DFT results

At the DFT (r2SCAN) level, Ca2Pt4ZnGa3 (P-4m2) shows a reflectance (450 nm) of 56 %, a reflectance (550 nm) of 63 %, a reflectance (633 nm) of 66 % and a reflectance (650 nm) of 68 %.

At the DFT (r2SCAN) level, orthorhombic SrLa₂TiN₄ (Cmcm) shows a distance to the next valence band of 0.00 eV.

According to DFT (r2SCAN), Ca2AgAl (P21/m) (remark: metallic, and in good metals electrons carry most of the heat) has a bulk over shear modulus of 2.62, a longitudinal sound speed of 4.14 km/s, a transverse sound speed of 2.08 km/s, a mean sound speed of 2.33 km/s, a Debye temperature of 229 K and a minimum lattice thermal conductivity of 0.50 W/(m K).

At the DFT (r2SCAN) level, orthorhombic Ti₃RhC (Imma) shows an interband ε2 (0.5 eV) of 35, an interband ε2 (0.75 eV) of 26, an interband ε2 (1 eV) of 34, an interband ε2 (1.25 eV) of 28, an interband ε2 (1.5 eV) of 20 and an interband ε2 (2 eV) of 20.

At the r2SCAN+U level, K2BaNpO5 (Immm) shows a formation energy of -2.73 eV/atom.

At the r2SCAN+rVV10 level, orthorhombic CsPdH (Cmcm) shows a volume of 25.5 Å³/atom.

According to r2SCAN+rVV10, triclinic AgBrCl₆ (P1̄) has a mean Bader charge (Ag) of 0.69 e, a mean Bader charge (Br) of 0.66 e and a mean Bader charge (Cl) of -0.23 e.

At the DFT (r2SCAN) level, orthorhombic BaZn₃Al₂ (Cmcm) shows a bulk modulus of 56 GPa.